DFT results

Task: estimate the GGA-PBE result for Mo2Fe2N in P4/mmm.
Answer: density of states within about 0.2 eV of the Fermi level 0.916 states/eV per atom, spin polarisation near the Fermi level 27.92 % and largest spin moment on one atom 0.578 μB